| crystal | space group | system | method | result |
|---|---|---|---|---|
| InGa3Te3Se | P3m1 | +1.5% biaxial strain in the (0001) plane, other dimensions held | r²SCAN+D3(BJ) | lowest zone-centre optic mode frequency (negative when imaginary) 15.37 cm-1 |
| Al1 Au2 Mg1 Zn1 | P3m1 | - | DFT-PBEsol | lowest zone-centre optic mode frequency (negative when imaginary) 71.59 cm-1 |
| Nb1 O6 Sn1 Ta1 | Cm | (001) in-plane biaxial strain of +0.5% | DFT-HSE06 | lowest zone-centre optic mode frequency (negative when imaginary) -68.41 cm-1 |
| Bi1 Na2 O6 Ta1 | R3 | - | DFT-r2SCAN | lowest zone-centre optic mode frequency (negative when imaginary) 61.10 cm-1; mean high-frequency relative permittivity 5.096; long-wavelength index of refraction (isotropic average) 2.257; birefringence (n_e − n_o) 0.027 |